Task: estimate the r2SCAN+rVV10 result for one adsorbed Al atom on a (100)-oriented Cu substrate compressed by 1.5% along both in-plane directions (remark: not checked against measurements).
Answer: hopping diffusion barrier in the easiest direction 0.554 eV and barrier for exchange with a surface atom 0.861 eV

Task: estimate the PBEsol on r2SCAN geometries result for solute Ge atoms in trigonal ditantalum nitride (P$\bar{3}$1m) (element-rich limits at μ$_{i}$ = μ$_{i}$(pure element) or where a vacancy formation energy reaches zero, other compounds neglected) (remark: the same calculation in r2SCAN missed its lab check).
Answer: equilibrium activation energy of diffusion by Ta vacancies, from its most stable site (Ta-rich) 5.71 eV and equilibrium activation energy of diffusion by Ta vacancies, from its most stable site (N-rich) 4.04 eV

Task: estimate the DFT (r2SCAN) result for Cl-doped InAs (F-43m, 5.6×10²⁰ cm⁻³, 3.12% of As sites substituted) (periodic array of neutral dopants, at the undoped r2SCAN+rVV10 lattice, site symmetry mm2, no spin-orbit coupling) (remark: not checked against measurements; the host is distorted throughout the cell; one dopant per cell can't show mixed charge states).
Answer: number of free carriers per dopant in the host's bands 0.00

Q: What does hybrid DFT (HSE06) give for an interstitial Li atom complexed with Au on a lattice site in silicon (charge +1, spin 3/2, about C3v symmetry, nucleus: Si with 3 Si at 2.35 to 2.38 Å, 1 Au at 2.47 Å and 1 Li at 2.77 Å, 2.47 Å from the atom with the most spin, mean of 3 alike) (remark: the ground state is unsure; the isotropic part lacks core polarization)?
A: The isotropic ²⁹Si hyperfine coupling a is -29.8 MHz and the axial ²⁹Si hyperfine coupling b (A∥ = a + 2b) is -10.5 MHz.

Task: estimate the DFT (PBEsol) result for Cl substituting for Co at the coincidence interface of Si-terminated CoSi2(111) with Ta-terminated WC-type TaN(0001) (one solute atom per 0.86 nm², matched at 7:12 surface cells, rotated by 10.9°, TaN strained by -2.2% and -2.2%) (remark: not checked against measurements; an idealized interface, with no sites tried inside the TaN; the solute relaxes over 1 Å off that site).
Answer: segregation energy from a substitutional site in bulk CoSi2 (negative if bound) (most stable site) -0.44 eV

Task: estimate the transition-state theory with Eckart tunneling on ωB97M-V//ωB97X-D3(BJ) result for the gas-phase abstraction Cu(P(CH3)3)(acac) + H → Cu(CH3C(O)CHC(CH2)O)(P(CH3)3) + H2 (acac: acetylacetonate) (remark: not checked against measurements).
Answer: log10 of the reaction probability per collision (100 °C, high-pressure limit) -5.9, log10 of the reaction probability per collision (200 °C, high-pressure limit) -5.2, log10 of the reaction probability per collision (300 °C, high-pressure limit) -4.7 and log10 of the reaction probability per collision (400 °C, high-pressure limit) -4.3

Q: What does LAK on r2SCAN geometries give for an O atom (bonded to 2 Ga and 1 Zn; 3.96 Å from the defect) at interstitial H (charge -1; as H on metal; nearest metals Zn at 1.7 Å, Zn at 1.7 Å, Ga at 3.1 Å, Ga at 3.2 Å and Ga at 3.4 Å) in amorphous Ga-Zn-O with Ga:Zn = 1:1 (remark: such values missed their lab check; a learned potential made the glass; usually not the lowest form at this charge; the sign means little, as η is near 1)?
A: The quadrupole coupling C_Q of ¹⁷O is -4.02 MHz.

Q: What does G0W0@ωB97X-D3(BJ)//ωB97X-D3(BJ) give for gaseous iPrNH2 (name: isopropylamine) (remark: not checked against measurements)?
A: The binding energy of occupied level 10 (counted from the highest, with levels of like energy grouped) is 22.5 eV, the binding energy of occupied level 11 (counted from the highest, with levels of like energy grouped) is 24.2 eV and the binding energy of occupied level 12 (counted from the highest, with levels of like energy grouped) is 27.9 eV.

Q: What does one-shot HSE06 on r2SCAN+rVV10 orbitals and geometries give for a free-standing (0001) film of 7 cation layers cut from α (corundum, R-3c) Al2O3 (indexed on a 4.8 × 4.8 × 13.0 Å cell, 2×2 cell, bare, doped with 1 Sc for Al per 78 Å² cell, dopants in the middle layers) (remark: not checked against measurements; the k-mesh can miss a band edge)?
A: The ionisation energy (face with the higher vacuum level) is 7.51 eV, the ionisation energy (face with the lower vacuum level) is 7.36 eV, the electron affinity (face with the higher vacuum level) is 1.33 eV, the electron affinity (face with the lower vacuum level) is 1.18 eV and the theoretical band gap (counting any surface states) is 6.2 eV.

Task: estimate the binary-encounter-Bethe (BEB) theory on G0W0 levels//ωB97X-D3(BJ) result for gaseous NbFCl2 (name: dichlorofluoroniobium) (remark: not checked against measurements).
Answer: total electron-impact ionization cross section at 70 eV 12.7 Å², total electron-impact ionization cross section at 100 eV 12.4 Å², total electron-impact ionization cross section at 200 eV 9.91 Å², total electron-impact ionization cross section at 500 eV 5.86 Å² and total electron-impact ionization cross section at 1000 eV 3.57 Å²

Task: estimate the r2SCAN+rVV10 result for a shorted capacitor of polar (Pca21) Hf0.5Zr0.5O2 (001) between O-ended RuO2(100) electrodes (8 cation planes thick, ordered alloy, rutile RuO2 strained to fit the film, abrupt single-domain model, polarization counted from cubic fluorite, with 1/2 O added for each outermost cation at its top interface, polarized away from the top interface, planes counted from the interface that the polarization points away from) (remark: not checked against measurements; the film became distorted at an interface).
Answer: density of states at the Fermi level in cation plane 1 0.055 per eV per cation, density of states at the Fermi level in cation plane 2 0.0037 per eV per cation, density of states at the Fermi level in cation plane 3 0.00047 per eV per cation, density of states at the Fermi level in cation plane 4 4.4e-05 per eV per cation, density of states at the Fermi level in cation plane 5 2e-05 per eV per cation and density of states at the Fermi level in cation plane 6 0.00017 per eV per cation

Task: estimate the RPBE on r2SCAN geometries result for Pt migration by the vacancy mechanism in HfC (Fm-3m) (on C's site, paired with a vacancy of C) (remark: the same calculation in r2SCAN missed its lab check).
Answer: activation energy of diffusion at a fixed vacancy concentration 3.47 eV

Task: estimate the ωB97X-D3(BJ) result for gaseous MnCp(CO)2(OH2) (name: aquadicarbonyl(cyclopentadienyl)manganese).
Answer: Cp-Mn-O angle 119 degrees

Q: What does r2SCAN+rVV10 give for a freestanding (010) film of orthorhombic TiO$_{2}$ (brookite, space group Pbca) with a thickness of 6 cation layers (reference cell for hkl: 9.2 × 5.4 × 5.1 Å, adsorbate loading per face: 2 H$_{2}$O per 47 Å²) (remark: not checked against measurements)?
A: The spacing between cation layers 1 and 2 (counted from the surface, mean of both faces) is 2.710 Å, the spacing between cation layers 2 and 3 (counted from the surface, mean of both faces) is 2.724 Å and the spacing between cation layers 3 and 4 (counted from the surface, mean of both faces) is 2.720 Å.

Task: estimate the DFT (r2SCAN) result for an interstitial Fe atom in germanium (charge state 0, 2 unpaired spins) (remark: sensitive to a small gap between the defect's levels).
Answer: on-site force constant of Fe (in any direction) 3.1 eV/Å²

Task: estimate the r2SCAN+rVV10//rev-vdW-DF2 result for SiH$_{4}$* → SiH$_{3}$* + H* on CoSi$_{2}$(111), Si-terminated, 6.3 CH$_{2}$CHCH$_{2}$ nm⁻² precoverage (simulation cell of 1.12 nm² in the surface plane) (remark: the same calculation in rev-vdW-DF2 missed its lab check on clean surfaces' barriers; the barrier may be too high, as the path starts above the reactants' lowest state; the surface itself rearranges; the layer rearranges into a higher form than its reference, and a lower one may exist; the search may have missed a lower arrangement of the layer; the barrier may be too low, as DFT didn't follow the whole path).
Answer: energy of the transition state relative to the gas-phase reactant 2.20 eV